Calculations on Mn solute at the Σ9 (114)[1-10] STGB in fcc Cu (dopant on Cu site, 3.69 dopant atoms/nm²) with r2SCAN + Landauer transport (remark: this method missed its lab check on pure metals' clean boundaries; a lower structure may exist; what a magnetic solute adds depends strongly on the functional; may not be converged) yield a spin-up areal resistance of 0.255 fΩ m² and a spin-down resistance-area product of 0.593 fΩ m².